First-principles data

amorphous InGaZnO4 of low density (5.53 g/cm³), O atom (bonded to 2 Ga and 1 Zn; 3.77 Å from the defect) at interstitial H (charge +1; as a hydroxyl; nearest metals Zn at 2.5 Å, In at 2.6 Å, Zn at 2.6 Å, Ga at 2.7 Å and Zn at 2.9 Å) by LAK on r²SCAN geometries (remark: such values missed their lab check; a learned potential made the glass; the structure isn't a minimum in HSE06; includes a lasting rearrangement of the glass) -> quadrupole coupling C_Q of ¹⁷O 5.85 MHz